First-principles data

With LDA on r2SCAN+rVV10 geometries, we obtain for a free-standing (001) film of 6 cation layers cut from polar orthorhombic (Pca21) Hf0.5Zr0.5O2 (polar axis c, Hf and Zr in alternate planes, at +1.5% biaxial strain, with 1 × (OH⁻ added on the positive face and H⁺ added on the negative face) per 27 Å² cell) (remark: not checked against measurements) a surface energy (mean of both faces, relative to the equally strained crystal and free H2O at 0 K) of 1.27 J/m2, an energy relative to the bulk monoclinic (P21/c) phase without strain and free H2O at 0 K of 449.9 meV per cation and an energy of the equally strained crystal that it was cut from relative to the bulk monoclinic (P21/c) phase without strain of 89.4 meV per cation.
With HSE06 on r2SCAN+rVV10 geometries, we obtain for a free-standing (110) slab of monoclinic (P21/c) HfO2 with 8 cation layers (at +3% biaxial strain, bare) (remark: not checked against measurements) a surface energy (mean of both faces, relative to the equally strained crystal) of 1.42 J/m2, an energy relative to the bulk monoclinic (P21/c) phase without strain of 503.9 meV per cation, an energy of the equally strained crystal that it was cut from relative to the bulk monoclinic (P21/c) phase without strain of 57.7 meV per cation and a magnitude of the difference between its faces' vacuum levels of 0.00 eV.
With PBEsol on r2SCAN+rVV10 geometries, we obtain for a free-standing (011) film of 8 cation layers cut from monoclinic (P21/c) ZrO2 (with 5 H2O taken up on each face per 38 Å² cell) (remark: the same calculation in r2SCAN+rVV10 missed its lab check) a surface energy (mean of both faces, relative to the crystal and free H2O at 0 K) of -0.89 J/m2 and an energy change from the bare film (per H2O taken up, negative if favorable) of -1.128 eV.
Calculations on a free-standing (100) nanosheet of β-Ga2O3 (C2/m) containing 6 layers of cations (indexed on a 12.2 × 3.0 × 5.8 Å cell, 2×1 cell, with 2 H2O taken up on each face per 35 Å² cell) with one-shot HSE06 on r2SCAN+rVV10 orbitals and geometries (remark: the same calculation in r2SCAN+rVV10 missed its lab check) yield a surface energy (mean of both faces, relative to the crystal and free H2O at 0 K) of 0.06 J/m2 and an energy change from the bare film (per H2O taken up, negative if favorable) of -0.532 eV.
With one-shot HSE06 on r2SCAN+rVV10 orbitals and geometries, we obtain for an unsupported (100) thin film of brookite-phase TiO2 with 6 cation layers (indexed on a 9.2 × 5.4 × 5.1 Å cell, with 1 HF taken up on each face per 28 Å² cell) (remark: not checked against measurements) a surface energy (mean of both faces, relative to the crystal and free HF at 0 K) of 0.12 J/m2 and an energy change from the bare film (per HF taken up, negative if favorable) of -1.482 eV.